According to r2SCAN, In at the coincidence interface of Cu(111) with N-terminated WC-type TaN(0001) (substituting on the most open Cu site, one solute atom per 0.66 nm², matched at 4:3 surface cells, rotated by 30°, TaN strained by -0.6% and -0.6%) (remark: not checked against measurements; an idealized interface, with no sites tried inside the TaN) has an E_seg vs. substitutional solute in bulk Cu (E_seg < 0: segregation favored) of 0.01 eV.
At the r2SCAN+rVV10 level, HCHO adsorbed on hydroxylated m-ZrO2(-111), 4.5 bridging OH nm⁻² (coverage 0.75 per nm², intact) (remark: not checked against measurements; a bond of the surface opens) shows an E_ads (negative for stable adsorption) of -1.54 eV.
At the ωB97M-V//ωB97X-D3(BJ) level, the gas-phase ion-pair formation e⁻ + SnCl2(NEtMe) → SnCl(NEtMe)⁺ + Cl⁻ + e⁻ (remark: not checked against measurements) shows a thermodynamic threshold energy at 0 K of 6.43 eV.
According to rev-vdW-DF2//r2SCAN+rVV10, the reaction O-SiMe3* + NH3 → O-H* + SiMe3(NH2) (inhibitor's displacement; following O-H* + SiMe3(NMe2) → O-SiMe3* + HNMe2; the grafted Si is bonded to one O of the surface) on silanol-terminated SiO2(101) in the α-cristobalite structure, αOH = 4.9 OH/nm² (single silanols only) (1.63 nm² cell) (remark: not checked against measurements) has a binding energy before reaction (negative if bound) of -0.69 eV, an overall reaction energy, from separated reactants to separated products of 1.00 eV, a reaction energy ΔE, separated reactants → adsorbed products (before desorption) of 0.19 eV and an E_des (product) of 0.81 eV.
At the r2SCAN+rVV10 level, a wurtzite AlN(0001) capacitor with shorted RuAl(110) electrodes (8 cation planes thick, CsCl-type RuAl strained to fit the film, abrupt single-domain model, planes counted from the interface that the polarization points away from) (remark: not checked against measurements; the electrode is strained by up to 6.2%; an electrode reconstructed) shows a N(EF) in cation plane 7 of 0.0051 per eV per cation and a N(EF) in cation plane 8 of 0.017 per eV per cation.
At the PBE0-D3(BJ)/SMD//B3LYP-D4 with no outer waters level, the aqueous conversion of [In(C7H3NO4)(H2O)4]⁺ (pentagonal bipyramidal, singlet, ligand bound by 2 carboxyl O and 1 ring N) to [In(C7H3NO4)(H2O)3]⁺ (octahedral, singlet, ligand bound by 2 carboxyl O and 1 ring N) (balanced by liquid water; ligand, in any protonation state: dipicolinate) (remark: not checked against measurements) shows a standard Gibbs energy change at 25 °C of 6.7 kJ mol⁻¹.
According to rev-vdW-DF2, atomic boron adsorbed on the Ni–Si-terminated (111) surface of NiSi (axes b < a < c, 1.3 B atoms/nm², most stable site) has a B height above the topmost atoms of the clean surface of -0.14 Å, a distance from the boron atom to its nearest silicon neighbor of 2.04 Å, a distance from the boron atom to its nearest nickel neighbor of 2.09 Å and a B Bader charge of -0.90 e.
According to PBEsol, the band of the umbrella of SiH3 bonded to Si (one mode per cell) at the reacting site after the step Si2H6(g) → Si2H5* + H* (at an adatom and the nearest rest atom (bare Si and bare Si)) on clean Si(111)-2×2 with adatoms (1.5 nm² cell) (remark: not checked against measurements; the product may have lower forms; rough, from few k-points) has an infrared band strength per cell, summed over the two in-plane axes of 290 km/mol.
According to r2SCAN+rVV10, a cluster of 5 Cu atoms on the 2×1-reconstructed Ge(100) surface with one H adsorbed on each dimer atom (lowest heaped or upright form) has a r_min(Cu-Cu) within the cluster of 2.32 Å, a distance to the nearest surface H atom of 1.61 Å, a net Bader charge of the cluster of 0.16 e, a total Hirshfeld spin moment of the cluster of 0.0 μB and a cluster–support adhesion energy, E_adh (gas-phase cluster fixed in the adsorbed geometry as reference, positive for binding) of 4.86 eV.
According to r2SCAN, F in the Mo Σ17 (530)[001] symmetric tilt GB (bcc) (most stable interstitial site, one solute atom per 0.87 nm²) (remark: this method missed its lab check) has an E_seg vs. substitutional solute in bulk Mo (E_seg < 0: segregation favored) of -2.38 eV.
According to transition-state theory on r2SCAN+rVV10, one NO molecule in amorphous SiOCN with 11% H (modelled as Si40O40N18C10H14) (at one cell's bottleneck, in a ring of 7 Si, 2 N and 5 O atoms, centred 1.8 Å from the nearest atom of the undisturbed glass, closest contact N to O 2.40 Å) (remark: not checked against measurements; the glass is a bond-switching model; the search can miss sites where the gas takes an electron or reacts; uncertain by an order of magnitude or more; a real film may be far more permeable) has a log₁₀[P/(mol m⁻¹ s⁻¹ Pa⁻¹)] (that cell, dilute gas, 200 °C) of -33.2 and a log₁₀[P/(mol m⁻¹ s⁻¹ Pa⁻¹)] (that cell, dilute gas, 400 °C) of -27.9.
According to HSE06 on r2SCAN+rVV10 geometries, AlN with 41.7% cation-site Sc doping in the layered-hexagonal (h-BN-type) phase, layers held planar (stress-free, one quasi-random Al28Sc20N48 cell) (remark: not checked against measurements) has a valence-band maximum relative to that of the wurtzite phase, aligned at the anions of 1.28 eV and a LUMO level relative to the wurtzite phase's LUMO, aligned at the anions of -0.67 eV.
At the RPBE level, NH3 on clean Cu(111) (coverage 1.14 per nm², intact) shows a shortest N(adsorbate)-Cu(surface) bond length of 2.19 Å.
According to ωB97M-V//ωB97X-D3(BJ), the dissociation of rearranged SnOBr⁺ into SnBr⁺ and O in the gas phase (remark: not checked against measurements) has an energy change on dissociation at 0 K of 2.19 eV.
At the r2SCAN+rVV10 level, antipolar orthorhombic (Pbca) Hf0.5Zr0.5O2 with Al on 6.25% of the cation sites, Ce on 3.12% of the cation sites and compensating vacancies on 1.56% of the O sites (stress-free, one quasi-random Zr15Hf14Al2CeO63 cell) shows an average effective coordination number of Al of 5.7, a d_mean(Al), bond length of 1.973 Å, an average effective coordination number of Hf of 6.7, a d_mean(Hf), bond length of 2.125 Å, an average effective coordination number of Zr of 6.7 and a d_mean(Zr), bond length of 2.142 Å.
According to scalar-relativistic Hartree-Fock, an isolated pair of neutral Ag and Hf atoms (lowest electronic state found, relative to the separate atoms) (remark: not checked against measurements; lacks spin-orbit coupling, which matters here) has an interatomic potential at 1.8 Å of 8.853 eV, an interatomic potential at 2 Å of 4.223 eV, an interatomic potential at 2.2 Å of 1.838 eV and an interatomic potential at 2.4 Å of 0.603 eV.
At the PBEsol on r2SCAN+rVV10 geometries level, a shorted capacitor of polar (Pca21) Hf0.5Zr0.5O2 (111) between Pt(111) electrodes (6 cation planes thick, ordered alloy, fcc Pt strained to fit the film, abrupt single-domain model, polarization counted from cubic fluorite) (remark: not checked against measurements; an electrode reconstructed) shows an out-of-plane electric field in the film (negative when opposite to the polarization) of 0.1 MV/cm.
According to LDA, Ce-substituted Pca2₁ ZrO2, 6.25% of cation sites ((111) film at +3% biaxial strain, one quasi-random Zr30Ce2O64 cell) (remark: not checked against measurements) has a direction-averaged clamped-strain static permittivity of 32.6, a film k value (static, out-of-plane, fixed strain) of 33.3, a direction-averaged optical permittivity of 5.64, a static dielectric constant for E ∥ a (long axis), clamped cell of 24.0, a constant-strain static dielectric constant, b-axis component of 33.7 and a static dielectric constant along the polar c axis at fixed strain of 40.2.
According to PBEsol, cleavage through a sheet of interstitial H in the (0001) plane of Co (P63/mmc) (6.37 H per nm² or 1 per 3 primitive cells of the plane, neutral cell, cut between atomic planes 1.98 Å apart) has a max. atomic magnetic moment (rigid opening displacement δ = 0.25 Å) of 1.64 μB, a max. atomic magnetic moment (rigid opening displacement δ = 0.45 Å) of 1.69 μB, a max. atomic magnetic moment (rigid opening displacement δ = 0.52 Å) of 1.70 μB, a max. atomic magnetic moment (rigid opening displacement δ = 0.65 Å) of 1.72 μB, a max. atomic magnetic moment (rigid opening displacement δ = 0.9 Å) of 1.74 μB and a max. atomic magnetic moment (rigid opening displacement δ = 1.4 Å) of 1.76 μB.
According to r2SCAN+rVV10, a free-standing (011) slab of monoclinic (P21/c) Hf0.5Zr0.5O2 with 8 cation layers (Hf and Zr in alternate planes, at +3% biaxial strain, bare) (remark: not checked against measurements) has a vertical distance from cation layer 7 to cation layer 8, counted from the face where the vacuum level is higher of 1.139 Å.
According to LC-ωPBE-D3(BJ)/SMD//B3LYP-D4, the breaking of the silicon–silicon bond in Si(SiH3)2(OH)-SiH3 (a molecular model of silicon) by HF together with HCl in water (3 further explicit waters, etchant at 1 mol/L, its parts already together, associative path) (remark: this method missed its lab check) has a free energy of activation ΔG_act (25 °C, max. rise from reactants or any prior minimum) of 135.9 kJ mol⁻¹ and a base-10 logarithm of the per-bond Eyring rate in s⁻¹ at 25 °C and a pre-associated etchant concentration of 1 mol L⁻¹ of -11.0.
According to PBEsol on HSE06 geometries, Cu in an interstitial position in m-HfO2 (charge 0, spin 1/2, about C1 symmetry, nucleus: Cu with 4 O at 1.95 to 2.37 Å and 4 Hf at 2.57 to 2.74 Å, part of the defect and with the most spin) (remark: this charge is never the stable one) has a spin-up minus spin-down electron count in the atom's Voronoi cell of 0.254 electrons.
According to r2SCAN, Sc-doped wurtzite AlN with Sc on 16.7% of cation sites (stress-free, one quasi-random Al40Sc8N48 cell, single domain) has a piezoelectric coefficient e33 of 1.92 C m⁻², a piezoelectric coefficient e31 of -0.66 C m⁻², a piezoelectric coefficient e15 of -0.27 C m⁻² and an e31,eff of a substrate-clamped thin film of -1.48 C m⁻².
According to HSE06, C migration by the vacancy mechanism in cubic Sc2O3 (Ia-3) (path: the lowest for long-range travel, on O's site, paired with a vacancy of O, charge 0) (remark: a rival form or path lies close; not checked against measurements) has a volume of migration, defined as +∂Em/∂p of 12.1 Å^3, a dE_m/dε for in-plane biaxial strain, (001) plane (ε > 0 in tension, min. over orientations) of -259 meV/%, a highest slope of migration energy vs. tensile biaxial strain in the (001) plane among hop orientations of -100 meV/%, a smallest signed change in migration barrier per unit tensile strain over all orientations, uniaxial stress along [110] of -142 meV/% and a maximum strain derivative of the migration barrier over orientations, uniaxial stress along [110] (tensile strain positive) of -13 meV/%.
At the rev-vdW-DF2//r2SCAN+rVV10 level, the ligand transfer O* + NbF5 → O-NbF4* + F*, which hands F to a top Al atom (originally bonded to 3 O) on Al2O3(0001) (α phase, bare surface) (1.37 nm² cell) (remark: not checked against measurements; a higher saddle may lie on the way) shows an activation energy Ea, referenced to the adsorbed state of 0.08 eV, a transition-state energy vs. reactants at infinite separation of -3.91 eV, a transition-state energy relative to the final state, ETS − EFS of 0.17 eV and an overall activation energy, taken as the largest climb from any state to a later one of 0.08 eV.
According to r2SCAN+rVV10, the reaction P-O + H2 → P-H + H-O of one molecule with one P-O bond in phosphosilicate glass (P/Si molar ratio 0.125, simulated as Si32P4O74) (at one 1.57 Å bond picked as typical, with the attacked P bonded to 4 O, and the leaving O to 1 P and 1 Si at an angle of 153° to the bond) (remark: not checked against measurements; the glass is a bond-switching model) has an energy of the molecular precursor state relative to the gas-phase molecule plus the empty glass of -0.14 eV.
According to ωB97X-D3(BJ), gaseous InMe2(SiMe3)⁻ (doublet, anion of: dimethyl(trimethylsilyl)indium) has a Hirshfeld charge of the indium atom of 0.04 e, a Hirshfeld group charge of each methyl ligand of -0.35 e, a Hirshfeld charge on the trimethylsilyl ligand of -0.34 e, a Hirshfeld spin density on In of 0.71, a Hirshfeld spin population per CH3 ligand of 0.07 and a Hirshfeld spin population on the trimethylsilyl ligand of 0.15.
According to transition-state theory on rev-vdW-DF2//r2SCAN+rVV10, the reaction Hthd → C11H19O2* + H* (by C-H scission; Hthd = 2,2,6,6-tetramethyl-3,5-heptanedione (enol)) on bare (0001) face of ruthenium (1.57 nm² cell, gas at 10 Pa) (remark: this method missed its lab check on sticking probabilities) has an Arrhenius Ea of the reaction from the adsorbed state at 250 °C of 0.34 eV, a log10 k_fwd (k_fwd in s⁻¹, adsorbed reactant) at 250 °C of 9.8, a log10 of the reverse rate constant in s⁻¹ at 250 °C of 7.5 and a log10 of the reaction probability per surface collision at 250 °C of 0.0.
According to LAK on r2SCAN geometries, an O atom (bonded to 2 Ga and 2 Zn; 3.97 Å from the defect) at interstitial H (charge -1; as a hydroxyl; nearest metals Zn at 2.5 Å, Ga at 2.6 Å, Ga at 2.6 Å, Zn at 2.7 Å and In at 3.0 Å) in amorphous InGaZnO4 (remark: such values missed their lab check; a learned potential made the glass; it may ionize in a larger cell; metals trap two of the electrons, and in HSE06 such forms are almost never as stable as charge +1; includes a lasting rearrangement of the glass) has a C_Q (e²qQ/h) of ¹⁷O of -2.49 MHz.
According to r2SCAN+rVV10, Mg,Mo-codoped polar orthorhombic ZrO2 (Pca2₁) with 3.12% Mg and 3.12% Mo on the cation sites (stress-free, one quasi-random Zr30MgMoO64 cell) (remark: not checked against measurements) has a bulk modulus (Voigt–Reuss–Hill average) of 192 GPa and a shear modulus (Voigt–Reuss–Hill average) of 103 GPa.
According to r2SCAN, a Ga atom (bonded to 4 O at 1.86 to 1.90 Å) in amorphous Ga2O3 (defect-free, quenched sample 1) (remark: such values missed their lab check; a learned potential made the glass) has a nuclear quadrupole coupling constant C_Q of ⁷¹Ga of 14.5 MHz and an asymmetry parameter η of the electric field gradient tensor of 0.75.
According to transition-state theory on rev-vdW-DF2//r2SCAN+rVV10, the reaction N-H* + HfCl4 → N-HfCl3* + HCl on AlN(0001) with every outermost Al atom capped, 75% by NH2 and 25% by NH3 (1.00 nm² cell, gas at 10 Pa) (remark: this method missed its lab check on sticking probabilities; the polar slab has an unscreened field) has an Arrhenius Ea of the reaction from the adsorbed state at 250 °C of 0.80 eV, a log10 k_fwd (k_fwd in s⁻¹, adsorbed reactant) at 250 °C of 5.6, a log10 of the reverse rate constant in s⁻¹ at 250 °C of 6.0 and a log10 of the reaction probability per surface collision at 250 °C of -1.6.